First-principles data

r²SCAN+rVV10 gives an unsupported 6-cation-layer (001) slab cleaved from ferroelectric o-ZrO$_2$ (Pca21) (polar axis [001], (1×2) slab, 2 OH⁻/H⁺ adsorbed on the positive/negative faces and 1 Zr-site Hf per 53 Å² cell, dopants in the first cation layer of the positively polarized face) (remark: this method missed its lab check) a segregation energy from the film's middle (negative if favorable) of 0.025 eV per Hf. r²SCAN+rVV10 predicts that the 6-cation-layer unsupported (101) slab of anatase TiO$_2$ (space group I41/amd) (p(2×1), clean surfaces, 1 Hf on Ti sites per 39 Å², dopants in the top cation layer) (remark: this method missed its lab check) has a segregation energy from the film's middle (negative if favorable) of -0.052 eV per Hf.